DFT results

Calculations on tricarbonyl(trimethylenemethane)ruthenium adsorbed on a full inhibitor layer of (dimethylamino)trimethylsilane (bound by SiMe3(NMe2) + H* → SiC3H9* + C2H7N; 2.7 per nm²) on Mo native oxide, modeled as a-MoO3 with 4.1 OH/nm² (1.46 nm² supercell, gas pressure 10 Pa) with transition-state theory on HSE06-D3(BJ)//r²SCAN+rVV10 (remark: not checked against measurements; one patch of a glass that a learned potential made; with estimated vibrations) yield a base-10 logarithm of the equilibrium fractional coverage of the intact adsorbate at 250 °C, without reactions of -9.5.
With r²SCAN on r²SCAN+rVV10 geometries, we obtain for the 6-cation-layer rutile (P42/mnm) TiO2(100) slab in vacuum (2×2 slab, coverage of 1 H2O per 54 Å² on each face) (remark: not checked against measurements; these methods wrongly put other TiO2 phases below rutile) a relative energy (bulk P42/mnm rutile plus free H2O at 0 K taken as zero) of 162.7 meV per cation.
Calculations on an O atom (bonded to 1 In and 3 Zn; 3.84 Å from the defect) at an O vacancy holding one H (charge +1; as H on metal; the missing O was bonded to 1 In and 3 Zn; nearest metals Zn at 1.9 Å, Zn at 1.9 Å, Zn at 1.9 Å, In at 2.4 Å and Zn at 3.4 Å) in amorphous In-Ga-Zn-O (In:Ga:Zn = 1:1:4) with HSE06 on r²SCAN geometries (remark: such values missed their lab check; a learned potential made the glass) yield a ¹⁷O QCC (C_Q) of -2.41 MHz.
Calculations on Ti substituting for Si at the Σ11 (113)[1-10] symmetric tilt grain boundary in fluorite CoSi2 (one solute atom per 0.94 nm²) with DFT (PBEsol) (remark: not checked against measurements; the fracture surfaces are metastable) yield a Rice-Wang ΔW_sep per solute, no solute migration to a better surface site after cleavage (< 0 embrittling) of 0.23 eV.
Calculations on one Ag atom on free-standing pristine hexagonal bilayer SiO2 with HSE06+rVV10 on r²SCAN+rVV10 geometries (remark: the same calculation in r2SCAN+rVV10 missed its lab check) yield a binding energy at the most stable site, relative to the free atom (positive = bound) of 0.10 eV and a saddle-point energy for passing through, measured from the free-atom limit of 0.53 eV.
With PBE0-D3(BJ)//ωB97X-D3(BJ), we obtain for the gas-phase ion-pair formation e⁻ + Mo(EtCp)2 → Mo(EtCp)⁺ (rearranged) + EtCp⁻ + e⁻ (remark: not checked against measurements) a minimum energy thermochemically required for the reaction at 0 K of 9.33 eV.
Calculations on substitutional C adjacent to substitutional Sb (C_Si–Sb_Si) in Si (charge 0, spin 1/2, about C3v symmetry, nucleus: Si with 1 C at 1.94 Å and 3 Si at 2.36 to 2.41 Å, 1.94 Å from the atom with the most spin, mean of 3 alike) with DD-PBE0 on HSE06 geometries yield a site spin magnetisation (Voronoi-cell integration) of 0.014 electrons.
With harmonic transition-state theory on optB88-vdW//rev-vdW-DF2, we obtain for scission of C2H6* into C2H5* and H* on Si-terminated MnP-type RhSi(011) (cell axes ordered b < a < c) (remark: the same calculation in rev-vdW-DF2 missed its lab check on barriers) a log10 of the forward rate constant in s⁻¹ at 200 °C of -0.5, a log10 of the forward rate constant in s⁻¹ at 300 °C of 1.6, a log10 of the forward rate constant in s⁻¹ at 400 °C of 3.0, a log10 k_b (s⁻¹ per site, unit coverages) at 300 °C of -0.1 and a log10 γ at 300 °C, γ = reaction probability per gas-surface collision of -9.8.
With harmonic transition-state theory on r²SCAN+rVV10//rev-vdW-DF2, we obtain for CH2NC(a) → CHNC(a) + H(a) on the Ru(0001) facet (remark: the same calculation in rev-vdW-DF2 missed its lab check on barriers) a log10 of the forward rate constant in s⁻¹ at 200 °C of 10.8, a log10 of the forward rate constant in s⁻¹ at 300 °C of 11.1, a log10 of the forward rate constant in s⁻¹ at 400 °C of 11.3 and a log10 k_b (s⁻¹ per site, unit coverages) at 300 °C of 8.0.
With HSE06 hybrid DFT, we obtain for a C-for-Al substitution (C_Al) in alpha-Al2O3 (R-3c, No. 167) (charge +3, spin 1, about C1 symmetry, nucleus: Al with 6 O at 1.83 to 1.99 Å, 1.85 Å from the atom with the most spin) (remark: the isotropic part lacks core polarization) a ²⁷Al Fermi contact coupling A_iso of -14.3 MHz and an axial part b of the aluminum-27 hyperfine interaction (A∥ = A_iso + 2b) of 0.62 MHz.
Calculations on the reaction Mo((CH3)3CN)2(N(CH3)2)2* → Mo(CH3C(CH2)(CH3)N)((CH3)3CN)(N(CH3)2)2* + H* on Mo(110) precovered with 9.1 NH per nm² (1.75 nm² surface supercell) with RPBE//rev-vdW-DF2 (remark: it may split as it lands; the layer rearranges into a higher form than its reference, and a lower one may exist; getting through the layer probably has a higher barrier; the reactant is unbound in this method, so this means little) yield a forward activation barrier from the adsorbed reactant of 3.36 eV.
Calculations on an isolated Si⁰–Sn⁰ atom pair (head-on approach along the lowest potential curve found, at the stated c.m. energy) with scalar-relativistic r²SCAN (remark: not checked against measurements) yield a minimum approach distance at an energy of 1000 eV of 0.549 angstrom and a minimum approach distance at an energy of 3000 eV of 0.3713 angstrom.
With r2SCAN meta-GGA, we obtain for the Σ27 (552)[1-10] symmetric tilt grain boundary in bcc Ta (remark: not checked against measurements; may depend on the cell's size) a W_sep of 4.34 J/m^2.
Calculations on a stack of pseudomorphic Ge on Si0.25Ge0.75(001) (interface ID: 2) with HSE06 hybrid DFT (remark: this method missed its lab check) yield a valence band offset (VBM of Ge less that of Si0.25Ge0.75) of 0.23 eV.
With HSEsol, we obtain for a Mg-for-Sn substitution (Mg_Sn) in rutile SnO2 (ground-state configuration in each charge state) (remark: not checked against measurements) an Ω_rel at q = 0 of 2.0 Å^3.
With PBE0-D3(BJ)//ωB97X-D3(BJ), we obtain for the gas-phase dissociative ionization e⁻ + Zr(NH2)2(NMe2) → Zr(NH2)2⁺ + NMe2 + 2 e⁻ (remark: not checked against measurements) a minimum energy thermochemically required for the reaction at 0 K of 9.87 eV.
With transition-state theory on rev-vdW-DF2//r²SCAN+rVV10, we obtain for the reaction Hhfac → C5HF6O2* + H* (by C-H scission; Hhfac = hexafluoroacetylacetone (enol)) on bare Cu(111) slab (0.88 nm² supercell, gas pressure 10 Pa) (remark: this method missed its lab check on sticking probabilities; with estimated vibrations) a log10 of the first-order rate constant for reaction of the adsorbed species, in s⁻¹, at 250 °C of 2.8.
With PBEsol on r²SCAN geometries, we obtain for Cu on W's site in amorphous Ru46W28N26 (mean over sites) (remark: not checked against measurements; a learned potential made the glass; only 2 sites gave a value) a formation energy of the substitutional atom, bulk Cu and W references of 1.52 eV.
Calculations on the reaction SiCl* → Cl* + Si* on Si-terminated tetragonal MoSi2(112) precovered with 4.8 Si per nm² (1.24 nm² surface supercell) with harmonic transition-state theory on RPBE//rev-vdW-DF2 (remark: the barrier may be far too high, as the path may not begin at the reactant's lowest pose; the surface itself rearranges; a lower path, on which other bonds change too, may exist) yield a log10 of the forward rate constant in s⁻¹ at 200 °C of 0.1, a log10 of the forward rate constant in s⁻¹ at 300 °C of 2.3 and a log10 of the forward rate constant in s⁻¹ at 400 °C of 3.9.
Calculations on GaN (space group P63mc) with 2.08% Be occupancy of the Ga sites (9.2×10²⁰ Be atoms per cm³) (neutral dopants in a periodic supercell, undoped r2SCAN lattice parameters, without SOC) with r2SCAN meta-GGA (remark: not checked against measurements) yield a host-core-aligned shift of the valence band maximum (VBM) with doping of 0.058 eV, a valence-band-edge spectral weight after doping of 97 %, a Be character at the top of the valence band of 0.3 %, a shift of the conduction band minimum on doping, referenced to the host atomic cores of 0.064 eV, a band-unfolding weight of the CBM state of 100 % and a projection of the CBM state onto Be of 0.3 %.
Calculations on oxygen vacancy (V_O) in amorphous indium gallium zinc oxide with In:Ga:Zn = 10:1:1 (site average, E_F at the conduction-band edge, referenced to ½O2) with HSE06 (relaxed in HSE06) (remark: a learned potential made the glass; not checked against measurements; some of its traps are shallow in r2SCAN, and may ionise in a larger cell) yield a ΔE_f (charge 0) of 3.24 eV.
Calculations on the Ni vacancy on Al/Ni-terminated D513 Ni2Al3(01-11) (without reconstruction, thermodynamically most stable termination) with RPBE + transition-state theory with r²SCAN vibrations (remark: the same calculation in r2SCAN missed its lab check on pure metals' adatoms; this ideal face wouldn't be stable in equilibrium) yield a log10 D of the defect itself, not weighted by its concentration, in cm²/s at 300 °C along [100] of -17.3, a log10 of the surface diffusion coefficient for mass transport times layer thickness, δD_s in cm³/s, at 100 °C along [100] for the stoichiometric crystal of -36.4, a log10 of the surface diffusion coefficient for mass transport times layer thickness, δD_s in cm³/s, at 300 °C along [100] for the stoichiometric crystal of -26.9 and a log10 of the surface diffusion coefficient for mass transport times layer thickness, δD_s in cm³/s, at 400 °C along [100] for the stoichiometric crystal of -24.3.
With LAK on r²SCAN geometries, we obtain for a Zn atom (bonded to 4 O; 3.92 Å from the defect) at an O vacancy holding two H (charge +2; as one H on metal and a hydroxyl; the missing O was bonded to 3 In; nearest metals In at 2.1 Å, In at 2.2 Å, In at 2.9 Å, Zn at 3.5 Å and In at 3.6 Å) in non-crystalline In-Zn oxide of metal composition In:Zn = 1:5 (remark: such values missed their lab check; a learned potential made the glass) a nuclear quadrupole coupling constant C_Q of ⁶⁷Zn of 25.4 MHz.
With r²SCAN+rVV10, we obtain for the etch step (*O)3Si(OCH3) + HF(g) + H2O(g) → (*O)2SiF(OCH3) + *OH + H2O(g) (HF breaking the Si-O back bond, with H2O as the proton's relay) on single-silanol-terminated (101) surface of α-cristobalite SiO2 with a hydroxyl density of 4.9 nm⁻² (1.63 nm² supercell) a ΔZPE‡ (relative to the adsorbed state) of -0.01 eV, a zero-point energy difference, transition state minus isolated reactants of 0.17 eV, a zero-point contribution to the pre-reaction co-adsorption energy of the two molecules of 0.19 eV and a zero-point vibrational energy (ZPVE) correction to the reaction energy, with reactants and products at infinite separation of 0.11 eV.